fluorite-type Al2Cu, (110) surface plane, film thickness 12.3 Å by PBE+D3 (remark: doubtful) => D(E) averaged from about 0.2 eV below to about 0.2 eV above E_F 0.345 states/eV per atom
Pb4SnSe5 (R-3m), (11-20) surface, 6.6 Å film by DFT-LDA => electron affinity 4.3 eV